Simulation summary

| Compound | Space group | System | Functional | Result |
|---|---|---|---|---|
| ZrAuZn2 | Fm-3m, no. 225 | - | PET-OMAD-S (machine-learned potential) | VRH shear modulus G 42.67 GPa; VRH Young's modulus 115.2 GPa; C11 165.9 GPa; C12 108.5 GPa; C44 55.70 GPa; ν_VRH 0.350 |
| SrAu2SiSe4 (010) | I222, no. 23 | 7.7 Å film | PBEsol | electron affinity (EA) 3.89 eV |
| Cd4Zn3Te7 | Imm2, no. 44 | neutral Zn monovacancy (site 3 of 3), 28-atom cell | PBEsol | computed HOMO-LUMO gap 0.000 eV |
| β-MoGe2 | I4/mmm | Sr substituting for Mo, 1 in 9 | MACE-MPA-0 (machine-learned potential) | substitution energy 2.16 eV |